Computed values

Compound  Space group  System  Method  Remark  Average electron effective mass [m_e]  expt.
HfSiC<sub>2</sub>  #156  +1.5% biaxial strain in the (0001) plane  DFT (PBE)  -  0.59  -
Sc2InGaO6  Cm  -1.2% biaxial strain in the (001) plane  DFT (PBEsol)  -  0.47  -
SnHfSi<sub>2</sub>O<sub>8</sub>  #71  -  DFT (PBE)  -  0.33  -
Li<sub>2</sub>SnF<sub>6</sub> (lithium hexafluorostannate)  #162  +1% uniaxial strain along [11-20], other dimensions held  PW91  -  0.83  -
CdCa<sub>5</sub>O<sub>6</sub>  #8  +1.5% uniaxial strain along [100]  DFT (PBE)  -  0.43  -
SnSi4C5  R3m  -  revPBE  -  0.39  -
Be<sub>2</sub>RbBO<sub>3</sub>F<sub>2</sub>  #155  -  DFT (PBEsol)  -  0.55  -
TiSiC<sub>2</sub>  #156  -  DFT-LDA  -  0.92  -
cubic SbNa<sub>3</sub>  -  -  PBE+D3(BJ)  -  0.06  -
NbNaN<sub>2</sub>  #166  +3% biaxial strain in the (0001) plane  SCAN  -  0.70  -
Mo<sub>2</sub>W<sub>2</sub>Se<sub>7</sub>Te  #156  -4.5% biaxial strain in the (0001) plane  PBE+D3(BJ)  -  0.39  -
Al<sub>2</sub>ScN<sub>3</sub>  #186  -  DFT (PBEsol)  -  0.88  -
YNbO<sub>4</sub> (yttrium niobate)  #65  -  DFT (PBE)  -  0.89  -
AlSb (aluminum antimonide)  -  +2% biaxial strain in the (111) plane  r2SCAN+SOC  -  0.17  unstrained AlSb (F-43m): electron mass 0.3 m_e (optical)
BiKO<sub>2</sub>  #166  -  BLYP  -  0.34  -
La<sub>2</sub>MgSiO<sub>6</sub>  #123  -  DFT (PBEsol)  -  0.55  -
TaNa<sub>2</sub>SbO<sub>6</sub>  #148  -  DFT (PBE)  -  0.46  -
MoWS<sub>2</sub>Se<sub>2</sub>  -  nanosheet, +0.75% biaxial strain in its plane  DFT (PBEsol)  -  0.42  -
CsRb3Se6  Cm  -1.5% biaxial strain in the (001) plane  DFT (PBEsol)  -  0.49  -
TiSi3O8  P-4m2  -1% uniaxial strain along [001]  DFT (r2SCAN)  doubtful  3.70  -
hexagonal diamond silicon  #194  +2.4% uniaxial strain along [0001]  DFT (r2SCAN)  doubtful  0.27  unstrained Si (phase not stated): electron mass 0.19 m_e (lowest value of the anisotropic mass)
ordered Cd<sub>0.5</sub>Zn<sub>0.5</sub>Se  #156  -  PBEsol+D3  -  0.08  -
VTa<sub>3</sub>O<sub>10</sub>  #38  -  DFT (r2SCAN)  doubtful  1.54  -
BaSrTi2O6  Pm  +2.4% biaxial strain in the (001) plane, other dimensions held  DFT (PBEsol)  -  0.92  -
RbBSe<sub>3</sub>  #14  +0.8% biaxial strain in the (100) plane  r2SCAN+D3(BJ)  -  1.04  -
t-zirconium oxide  -  -3% biaxial strain in the (100) plane  DFT-LDA  -  0.74  -
GaScLa<sub>2</sub>O<sub>6</sub>  #123  -  DFT (PBEsol)  -  0.58  -
proustite silver thioarsenite  -  +3% uniaxial strain along [0001], other dimensions held  DFT (PBEsol)  -  0.45  -
Te2Ta2O9  Fdd2  -  DFT (PBE)  -  0.92  -
TiHfSr<sub>2</sub>O<sub>6</sub>  #87  +3.6% biaxial strain in the (001) plane, other dimensions held  DFT (PBEsol)  -  0.74  -
ZnS (zinc(II) sulfide)  #186  +1.5% uniaxial strain along [0001], other dimensions held  DFT (PBEsol)  -  0.17  unstrained ZnS (phase not stated): electron mass 0.28 m_e (at Γ)
PdPtF<sub>8</sub>  #5  -1% uniaxial strain along [100]  DFT (PBEsol)  doubtful: the k-points may have missed a band edge, or a crossing of bands  3.70  -